DFT results

compound  symmetry  method  ΔEf [eV atom⁻¹]
triclinic C12H12N4O4Zn  #2  r2SCAN+rVV10  -0.1
NaTl2MnBr6  P-1  r2SCAN+U+rVV10  -1.1
monoclinic CsKPbO3  #15  r2SCAN meta-GGA  -1.4
monoclinic Ca2Ge2Si  #12  r2SCAN meta-GGA  -0.5
monoclinic Ca6AgIn5  #10  r2SCAN meta-GGA  -0.5
orthorhombic Ca2FeO4  #55  r2SCAN+U  -2.5
monoclinic Y4CBrCl4  #12  r2SCAN+rVV10  -2.0
La3Ru  Pnma  r2SCAN meta-GGA  -0.2
tetragonal CuAgZn  #129  r2SCAN meta-GGA  0.0
RhBi4  P4/nbm  r2SCAN+rVV10  -0.1
trigonal BaMgAu2Ga2  #164  r2SCAN meta-GGA  -0.6
orthorhombic SrRu2Al10  #63  r2SCAN meta-GGA  -0.5
monoclinic Zr2IrAs  #11  r2SCAN meta-GGA  -1.1
Pb4Bi2Te2Se5  R-3m  r2SCAN+rVV10  -0.5
Th2TlH4  I4/mcm  r2SCAN meta-GGA  -0.5
cubic MoCr4Al  #216  r2SCAN meta-GGA  0.1